crystal  symmetry  system  method  remark  result
SrZnF₅  C2/c, #15  -  MS-PBEl  -  DOS within ~0.4 eV of EF 0.557 states/eV per atom
MgHg₅SSe₅  Cm, #8  -  N12  -  DOS within ~0.4 eV of EF 0.110 states/eV per atom
Sn4Te5S  C2/m  -  r²SCAN+rVV10  -  DOS within ~0.4 eV of EF 0.408 states/eV per atom; G_VRH 14.59 GPa; Hill Young's modulus EH 38.09 GPa; maximum zone-centre vibrational frequency of the computational cell 179.5 cm⁻¹; ν_VRH 0.306
Ni₃AuIn₈  Pm3̄m, #221  -  vdW-DF-cx  -  DOS within ~0.4 eV of EF 0.445 states/eV per atom
HfNbO₄  I4₁md, #109  -  PBEsol+SOC  -  DOS within ~0.4 eV of EF 0.512 states/eV per atom
ordered SrRu₂GeAs₀.₅P₀.₅  Amm2, #38  -  r²SCAN+SOC  -  DOS within ~0.4 eV of EF 0.444 states/eV per atom
ScCdSn  Cmcm, #63  -  GGA-PBEsol  -  DOS within ~0.4 eV of EF 0.494 states/eV per atom; maximum zone-centre vibrational frequency of the computational cell 203.7 cm⁻¹
Sr2Ag3AuAl6  P-6m2  -  HSE  -  DOS within ~0.4 eV of EF 0.243 states/eV per atom; G_VRH 48.08 GPa; Hill Young's modulus EH 118.3 GPa; maximum zone-centre vibrational frequency of the computational cell 356.1 cm⁻¹; formation energy referenced to the P6/mmm phases of SrAg₂Al₃ and SrAu₂Al₃ -1.73 meV per atom; ν_VRH 0.231
Pd10ZnIn  C2/m  -  r²SCAN  -  DOS within ~0.4 eV of EF 0.989 states/eV per atom
NiPt₅Cu₄Ga₂  C2/m, #12  external pressure of 4 GPa  SOGGA  -  DOS within ~0.4 eV of EF 0.441 states/eV per atom
Cu2Co2PtNi  P4/mmm  -  LDA  -  DOS within ~0.4 eV of EF 1.239 states/eV per atom; electron spin polarization in an energy window around EF -52.95 %; maximum site-projected spin moment 1.609 Bohr magnetons
Nd₂Ir₃Pt  R3̄m, #166  -  GGA-PBEsol  -  DOS within ~0.4 eV of EF 2.389 states/eV per atom; electron spin polarization in an energy window around EF 76.44 %; maximum site-projected spin moment 3.014 Bohr magnetons; formation energy referenced to the Fd3̄m phases of NdPt₂ and NdIr₂ 9.290 meV per atom
NiIn₂  Fm3̄m, #225  -  rSCAN  doubtful  DOS within ~0.4 eV of EF 0.394 states/eV per atom
ordered Mg₁.₅Cd₀.₅InBi  Fmmm, #69  -  optB88-vdW  -  DOS within ~0.4 eV of EF 0.389 states/eV per atom
NbWRu₆Si₄  I4/mmm, #139  -  LDA  -  DOS within ~0.4 eV of EF 0.507 states/eV per atom
Pt₃SiGe  Cmcm, #63  -  HISS  -  DOS within ~0.4 eV of EF 0.280 states/eV per atom; formation energy referenced to the Cmcm phases of Pt₃Ge₂ and Pt₃Si₂ -8.128 meV per atom